First-principles data

Calculations on C on N's site next to C on Si's site in beta-Si3N4 (P63/m) (in its lowest form at each charge) with DD-r2SCAN (remark: the supercell may bias an open shell's anisotropy; not checked against measurements) yield a lowest principal value of the elastic dipole (positive if it expands the crystal) (charge 0) of -18.1 eV, a middle principal value of the elastic dipole (positive if it expands the crystal) (charge 0) of -11.1 eV and a highest principal value of the elastic dipole (positive if it expands the crystal) (charge 0) of -7.7 eV. With PBEsol on HSE06 geometries, we obtain for the complex formed by a substitutional sulfur atom and a substitutional gallium atom in diamond cubic silicon (charge 0, spin 1/2, about C3v symmetry, nucleus: Si with 4 Si at 2.36 Å, 5.88 Å from the atom with the most spin, mean of 3 alike) (remark: probably depends on the cell's size; the isotropic part lacks core polarization) an isotropic ²⁹Si hyperfine coupling a of -18.2 MHz and an axial ²⁹Si hyperfine coupling b (A∥ = a + 2b) of -0.26 MHz. Calculations on an O atom (bonded to 1 In, 1 Ga and 2 Zn; 3.72 Å from the defect) at interstitial H (charge -1; as a hydroxyl; nearest metals Zn at 2.6 Å, Zn at 2.7 Å, Ga at 2.7 Å, In at 2.8 Å and Ga at 2.9 Å) in amorphous In-Ga-Zn oxide (In:Ga:Zn = 1:3:2) with r²SCAN (remark: such values missed their lab check; a learned potential made the glass; metals trap two of the electrons, and in HSE06 such forms are almost never as stable as charge +1) yield a quadrupole coupling C_Q of ¹⁷O of 4.25 MHz and a field-gradient asymmetry η of 0.74. Calculations on phosphorus substituting for magnesium in tetragonal ordered Mg₀.₅Zn₀.₅Se (P-4m2, No. 115) (ordered compound, μ_i set to the pure elements) with HSE (remark: not checked against measurements) yield a formation energy with Fermi level in mid gap of 4.70 eV, a most stable charge with Fermi level in mid gap of 1 e, a formation energy with Fermi level at valence band top (charge +3) of 1.90 eV, a formation energy with Fermi level at valence band top (charge +2) of 2.48 eV, a formation energy with Fermi level at valence band top (charge +1) of 3.23 eV and a formation energy with Fermi level at valence band top (charge 0) of 5.04 eV. Calculations on a Ga atom (bonded to 4 O at 1.80 to 1.90 Å) (the higher in coupling of 2 such) in Ga-Zn-O in the amorphous phase (Ga:Zn at. ratio 2:1) (pristine structure from quench run 5) with r²SCAN (remark: such values missed their lab check; a learned potential made the glass; the sign means little, as η is near 1) yield a quadrupole coupling C_Q of ⁷¹Ga of 22.6 MHz and a field-gradient asymmetry η of 0.90. With LAK on r2SCAN geometries, we obtain for an O atom (bonded to 2 In and 2 Zn; 2.92 Å from the defect) (the higher in coupling of 2 such) at an O vacancy (charge +2; the missing O was bonded to 2 In and 2 Zn; nearest metals Zn at 2.3 Å, Zn at 2.3 Å, In at 2.7 Å, In at 3.0 Å and Zn at 3.0 Å) in In-Zn-O in the amorphous phase (In:Zn at. ratio 1:2) (remark: such values missed their lab check; a learned potential made the glass; the sign means little, as η is near 1) a quadrupole coupling C_Q of ¹⁷O of -1.19 MHz. Calculations on an O atom (bonded to 1 Ga and 2 Zn at 1.79 to 1.90 Å) in Ga-Zn-O in the amorphous phase (Ga:Zn at. ratio 1:5) (pristine structure from quench run 4) with HSE06 on r2SCAN geometries (remark: such values missed their lab check; a learned potential made the glass) yield a quadrupole coupling C_Q of ¹⁷O of 5.26 MHz. Calculations on the complex formed by a missing gallium atom and zinc substituting for gallium in α-gallium nitride (total spin moment of 1 μB in the +1 charge state and 0 μB in the 0 charge state) with HISS (remark: the same atoms are lower as another defect; such values missed their lab check) yield a relaxation energy (charge +1, from the geometry of charge 0) of 0.73 eV, a Huang Rhys factor (charge +1, from the geometry of charge 0) of 17, an effective phonon energy (charge +1, along the +1/0 configuration coordinate) of 37 meV, a relaxation energy (charge 0, from the geometry of charge +1) of 0.76 eV, a Huang Rhys factor (charge 0, from the geometry of charge +1) of 17 and an effective phonon energy (charge 0, along the +1/0 configuration coordinate) of 39 meV. Calculations on a Sn cluster with 2 atoms on θ-TaN(0001), the next N sites being fully occupied by NH (adsorption only, no surface reaction) with r2SCAN+rVV10 (remark: this method missed its lab check; the program warned about an electronic state; the slab's magnetism may be an artefact; an idealized termination) yield an energy of the heaped or upright form less the flat-lying form of 0.50 eV. Calculations on the first intermediate in the aqueous oxidation of the Si-Ge bond of SiF3-Ge(SiH3)3 (a cluster model of SiGe) by peracetic acid (3 further explicit waters, etchant at 1 mol/L, multistep oxidation; at this point: adduct) with ωB97M-V/SMD//B3LYP-D4 yield a Si-Ge Wiberg bond order (bond to the leaving group) of 0.81, an intrinsic atomic orbital charge on the central Si of 1.70 e, an intrinsic atomic orbital charge on the leaving Ge of -0.37 e and a Si-O Wiberg bond order (new bond) of 0.55. Calculations on C on Si's site near the interface of pseudomorphic Si0.75Ge0.25 on Si(001) (2.0 Å into the Si from interface 1, at a site bonded to 4 Si) with HSE (remark: one site in one model; shallow levels aren't counted) yield a stable charge across the gap of Si0.75Ge0.25 of 0.00 e. Calculations on H₂O₂* → OOH* + H* on Mo(110) precovered with 8.9 Cl/nm² (lateral cell area: 1.12 nm²) with rev-vdW-DF2 (remark: this method missed its lab check on clean surfaces' barriers; only an estimate, as no saddle converged; a reactant or product has no intact minimum) yield an energy of the transition state relative to the gas-phase reactant of 0.74 eV. With r2SCAN+rVV10, we obtain for the reaction O-Sb(OEt)2* + H2S → O-Sb(OEt)(SH)* + EtOH (co-reactant's ligand exchange; following O-H* + Sb(OEt)3 → O-Sb(OEt)2* + EtOH; the grafted Sb is bonded to one O of the surface) on α-cristobalite SiO2(101) with 4.9 single silanols per nm² (1.63 nm² cell) a H-O distance at the transition state (a bond that the reaction forms) of 1.13 Å, a Sb-S distance at the transition state (a bond that the reaction forms) of 3.34 Å, a S-H distance at the transition state (a bond that the reaction breaks) of 1.74 Å, a Sb-O distance at the transition state (a bond that the reaction breaks) of 2.09 Å and a lower bound on the transition state's imaginary frequency of 76 cm-1. With RPBE//rev-vdW-DF2, we obtain for the splitting of surface-bound SiH₂I₂ into surface-bound SiH₂I and I on the Ni/Si-terminated (111) face of NiSi already carrying 2.6 PF₃ adsorbates per square nanometer (lateral cell area: 1.16 nm²) (remark: not checked against measurements; it may split as it lands) a reaction energy (each species adsorbed separately) of -0.77 eV. Calculations on a Zn atom (bonded to 5 O; 3.12 Å from the defect) at an O vacancy holding one H (charge +1; as H on metal; the missing O was bonded to 4 In; nearest metals In at 2.1 Å, In at 2.2 Å, In at 2.4 Å, In at 2.7 Å and Zn at 3.0 Å) in a-InGaZnO (In:Ga:Zn = 2:1:3) with LAK on r2SCAN geometries (remark: such values missed their lab check; a learned potential made the glass) yield a quadrupole coupling C_Q of ⁶⁷Zn of 9.2 MHz. With HSE06 on r2SCAN+rVV10 geometries, we obtain for a parallel bilayer of GaSe in AbbA BccB stacking (under a vertical pressure of 2 GPa, sites lettered from the bottom, anions in capitals) (remark: not checked against measurements) a mean electrostatic potential at the upper layer's atoms minus the lower's of -29.9 mV. Calculations on the complex formed by hydrogen at an interstitial site and yttrium substituting for hafnium in ordered Hf₀.₅Zr₀.₅O₂ (Pc, No. 7) (ordered phase of the alloy, minimum-energy defect configuration at each q) with r²SCAN (remark: one charge would lose its carrier to a band; not checked against measurements) yield a transition level above valence band (+1/0) of -0.15 eV, a pressure coefficient of the transition level's height above the valence band (+1/0) of -6 meV/GPa and a pressure coefficient of the transition level's depth below the conduction band (+1/0) of 19 meV/GPa. Calculations on a Cl atom (in Cl5W; bonded to W; Cl-W 2.26 Å; one of 2 alike) of reacted WCl6 (split into Cl5W (on Hf and O) and Cl (on Hf)) on clean monoclinic HfO₂(-111) surface (at a coverage of 0.76/nm²) with r2SCAN on r2SCAN+rVV10 geometries (remark: other products may be lower) yield a Bader charge of Cl (ground state) of -0.40 e and a range of the initial-state Cl 2p3/2 shifts over the like atoms (highest less lowest) of 0.22 eV. With PBEsol ΔSCF on r2SCAN+rVV10 geometries, we obtain for a surface Pt atom (bonded to 9 Pt, and to Cl of the adsorbate; level with the adsorbate-free surface's top heavy atom; one of 6 alike) beside the adsorbed product of the step SiH2Cl* → SiH2* + Cl* (earlier: SiH2Cl2 dissociates at its bond to Cl) on clean Pt(111) surface (at a coverage of 0.94/nm²) (remark: its lab check passed, but had no case like this; the program warned about the relaxation's electronic state; the product may have lower forms) a core-level Pt 4f7/2 binding energy (from the Fermi level, calibrated to one measured line) of 70.95 eV and a core-level Pt 4f7/2 binding-energy shift (relative to the substrate's own line) of -0.11 eV. Calculations on an intact N₂ molecule in the interstitial space of amorphous In–Ga–Zn oxide (In/Ga/Zn = 2/1/1) (mean over sites next to voids) with DD-PBE0 + transition-state theory with r2SCAN prefactors (remark: a learned potential made the glass; not checked against measurements; a lower hop is often missed; one hop doesn't show how mobile it is) yield a log10 of the lowest-barrier hop's rate per second (charge 0, N2 moves to another place, at 100 °C) of -12.7, a log10 of the lowest-barrier hop's rate per second (charge 0, N2 moves to another place, at 250 °C) of -5.7 and a log10 of the lowest-barrier hop's rate per second (charge 0, N2 moves to another place, at 400 °C) of -1.8. Calculations on the removal of one surface atom as IrF4(g) on Ir(111) surface with a quarter monolayer of fcc-hollow O ((2×2) ordered) after taking up 11.8 F per nm² (A = 1.02 nm² per surface cell) with r2SCAN+rVV10 (remark: not checked against measurements; a rebuilt layer, which a real surface needn't reach; an upper bound; r2SCAN+rVV10's magnetism here may be an artefact) yield a removal energy (at the easiest site found, with any ligands taken from the surface) of 2.15 eV. Calculations on polar orthorhombic (Pca21) HfO2 with Se on 3.12% of the anion sites (stress-free, Hf32O62Se2 cell) with r2SCAN+rVV10 (remark: not checked against measurements) yield a lattice constant a of 5.271 Å, a lattice constant b of 5.064 Å and a lattice constant c of 5.067 Å. Calculations on an isolated B atom adsorbed on the basal plane of single-layer 1T-ZrS₂ with r2SCAN+rVV10 (remark: not checked against measurements; may depend on the cell and k-mesh) yield an adsorption energy from the free atom (negative if bound) of -3.660 eV. With HSE06 on r2SCAN geometries, we obtain for an O atom (bonded to 3 In at 2.02 to 2.09 Å) in amorphous In-Ga oxide (In:Ga = 3:1) (defect-free, quenched sample 7) (remark: such values missed their lab check; a learned potential made the glass) a quadrupole coupling C_Q of ¹⁷O of 5.81 MHz. Calculations on the 10 non-hydroxyl O atoms (those within 4 Å of the defect) at interstitial H (charge +1; as a hydroxyl; nearest metals In at 2.6 Å, In at 2.6 Å, In at 2.8 Å, Zn at 2.9 Å and Zn at 3.1 Å) in In-Zn-O in the amorphous phase (In:Zn at. ratio 1:1) with r²SCAN (remark: not checked against measurements; a learned potential made the glass; without the cell's charged background, about 0.2 eV higher per unit of positive charge) yield a mean initial-state O 1s binding-energy shift (relative to the same atoms without the defect) of 0.08 eV. With r2SCAN+rVV10, we obtain for a lone Cu ad-atom on Re(0001) (remark: this method missed its lab check on metal adatoms) an adsorption energy from the free atom (negative if bound) of -3.758 eV. Calculations on a bilayer of GaSe-type GaInS2 (S-In-Ga-S from the bottom) on SnS2 sliding from AbC AbbA to AbC BccB stacking (anion positions in capital letters, lowest plane first, strained to remove the lattice mismatch) with optB86b-vdW (remark: not checked against measurements) yield a lattice constant of 3.696 Å, a change in the electrostatic potential step (vacuum above minus below) of -3.0 mV, a switchable 2D polarization (half the magnitude of the change in the vertical dipole per area) of 0.013 pC/m and a peak interlayer shear stress (out of AbC AbbA stacking) of 336 MPa. With harmonic transition-state theory on rev-vdW-DF2, we obtain for the dissociation of adsorbed COOH into adsorbed CO₂ and H on CO-precovered Ru(10-15) (8.9 CO per nm²) (lateral cell area: 1.35 nm²) (remark: this method missed its lab check on clean surfaces' barriers; the layer rearranges into a higher form than its reference, and a lower one may exist; the search may have missed a lower arrangement of the layer) a log10 of the forward rate constant in s⁻¹ (200 °C) of 5.0, a log10 of the forward rate constant in s⁻¹ (300 °C) of 6.3, a log10 of the forward rate constant in s⁻¹ (400 °C) of 7.3 and a log10 of the backward rate constant in s⁻¹ (300 °C, per site at unit coverages) of 4.1. With r²SCAN, we obtain for an O atom (bonded to 2 Ga and 1 Zn; 3.59 Å from the defect) at an O vacancy with one H 2.5 Å away (charge -1; as H on metal; the missing O was bonded to 1 In and 2 Zn; the metals nearest to the vacant site are Zn at 1.2 Å, In at 1.9 Å, Zn at 2.8 Å, Ga at 3.1 Å and Ga at 3.4 Å) in a-InGaZnO₄ at a low density of 5.24 g/cm³ (remark: not checked against measurements; a learned potential made the glass; metals trap two of the electrons, and in HSE06 such forms are almost never as stable as charge +1; without the cell's charged background, about 0.2 eV higher per unit of positive charge; with the core hole its sign may differ) an initial-state O 1s binding-energy shift (relative to its element's mean in the defect-free film) of 0.97 eV and an initial-state O 1s binding-energy shift (relative to the same atom without the defect) of 0.52 eV. Calculations on tantalum substituting for zirconium in zircon (ZrSiO₄) with HSE yield a distance from the Ta atom to its nearest neighbour, O (charge +1) of 2.05 Å, a displacement of the Ta atom from the lattice site (charge +1) of 0.00 Å, a distance from the Ta atom to its nearest neighbour, O (charge 0) of 2.13 Å, a displacement of the Ta atom from the lattice site (charge 0) of 0.00 Å, a distance from the Ta atom to its nearest neighbour, O (charge -1) of 2.12 Å and a displacement of the Ta atom from the lattice site (charge -1) of 0.19 Å. With r²SCAN, we obtain for BAs (F-43m) (under a constant hydrostatic tension of 2 GPa, in tension along [111], other stresses relaxed, stress and strain counted from the hydrostatic state) (remark: not checked against measurements) an ideal tensile strength (first peak of the true stress) of 26.0 GPa and an engineering tensile strain at the peak stress of 14.1 %. With rev-vdW-DF2//r2SCAN+rVV10, we obtain for the reaction In(CH3)3(g) + H* → In(CH3)2* + CH4(g) (exchange with a surface group; the molecule's C atom bonds to the surface group's H atom, and the rest of the molecule stays on the surface) at a surface N atom on InN (000-1) face covered with adsorbed hydrogen (3/4 ML H, 1.30 nm² supercell) (remark: not checked against measurements; includes a rearrangement after desorption) a desorption energy of the gaseous product of -0.23 eV.